Q: What does r2SCAN+U give for Ac2FeAlO6 (#225)?
A: The formation energy from the elements is -3.26 eV/atom.